Simulation summary

- MoSeTe in P2_1/m, no. 11, two-dimensional crystal, 2 layers: PBE+D3(BJ) work function Φ 4.68 eV
- Pt2Mo-type VNi2 (010), 7.0 Å film: PW91 work function Φ 4.20 eV
- C14 Laves phase KAu2 (10-10), 10.0 Å film: DFT (PBE) work function Φ 2.64 eV
- orthorhombic NiSi (001) in Pnma, no. 62, 11.3 Å film: DFT (r2SCAN) work function Φ 4.52 eV [experimental value: NiSi (Pnma): work function = 4.84 eV]
- alpha-Ga (001), 13.4 Å film: RPBE work function Φ 3.93 eV [experimental value: Ga (Cmce): work function = 4.2 eV (metallic)]
- alpha-Ta2C (10-10), 13.5 Å film: DFT (PBEsol) work function Φ 3.71 eV
- W3Mo (010) in Immm, no. 71, 8.9 Å film: DFT (PBE) work function Φ 4.46 eV
- RuCuAl4 (100) in I422, no. 97, 11.9 Å film: optB88-vdW work function Φ 4.35 eV
- delta′-NbN in P63/mmc, (11-20) surface, 9.0 Å film: vdW-DF-cx work function Φ 3.71 eV [experimental value: NbN (phase not stated): work function = 3.92 eV]
- CaAg (010) in Cmcm, no. 63, 11.4 Å film: DFT (r2SCAN) work function Φ 2.72 eV
- Ca2Pd2Ge (100) in Fdd2, no. 43, 9.9 Å film: DFT (PBE) work function Φ 3.46 eV
- AgSe, (110) thin film, about 10 Å thick, with Br for the outermost Se: optB88-vdW work function Φ 6.09 eV